Simulation summary

Task: estimate the PW91 result for cubic perovskite SrNbO3 ([001] axis strained uniaxially by -3%).
Answer: calculated band gap 0.00 eV

Task: estimate the WC result for Cu2GePSb [P4mm] (on the lattice of Cu2GePAs).
Answer: calculated band gap 0.00 eV